First-principles data

| formula | space group | method | result |
|---|---|---|---|
| KNa3Th2Te6 | C2/m | r2SCAN+rVV10 | quadrupole coupling size (Th) 649 MHz; highest NQR line (Th) 179 MHz |
| TiVCo2 | P4/mmm | r2SCAN | nearest neighbours (V–Co) 2.53 Å; nearest neighbours (Ti–Co) 2.56 Å |
| SrCu4Ag | F-43m | r2SCAN | absorption of a small sphere in water (400 to 700 nm) 24 μm²/μm³; absorption of a small sphere in water (700 to 1350 nm) 4.6 μm²/μm³ |
| Y3Co3Si7 | Amm2 | r2SCAN | unscreened plasma energy of free electrons 3.44 eV; least unscreened plasma energy over polarisations 2.05 eV; lowest plasmon 17.34 eV; plasmonic quality −ε1/ε2 at 633 nm 0.02; sunlight absorbed by an opaque piece 44 %; daylight through a 10 nm film 24 % |
| NiGa2MoO6 | C2/c | r2SCAN+U | shear modulus 64.4 GPa; Young's modulus 173 GPa; Poisson ratio 0.34; density 5.77 g/cm³; hydrostatic bulk modulus 179 GPa; universal anisotropy index 0.32 |
| Zr5Zn2Sb | I4/mcm | r2SCAN | states at the Fermi level 0.68 per eV per atom |
| Mg2Pd6H | Fm-3m | r2SCAN | interband ε2 (3 eV) 11; interband ε2 (5 eV) 3.8 |
| MgInGa2 | P4/mmm | r2SCAN | mean Bader charge (Mg) 1.54 e; mean Bader charge (In) -0.34 e; mean Bader charge (Ga) -0.60 e |
| YbSbO4 | P-1 | r2SCAN | volume 12.2 Å³/atom |
| CaBrCl | P3m1 | r2SCAN+rVV10 | field gradient Vzz (Ca) 1.12 ×10²¹ V/m²; field gradient's asymmetry (Ca) 0.00; quadrupole coupling size (Ca) 1.11 MHz; highest NQR line (Ca) 0.238 MHz; field gradient Vzz (Br) -1.02 ×10²¹ V/m²; field gradient's asymmetry (Br) 0.00 |
| Y2AgIn2 | C2/m | r2SCAN | shear modulus 34.8 GPa; Young's modulus 89.2 GPa; Poisson ratio 0.28; density 6.70 g/cm³; hydrostatic bulk modulus 68.1 GPa; universal anisotropy index 0.13 |
| Rb6SnCl8 | R-3 | HSE06 | computed band gap 4.72 eV |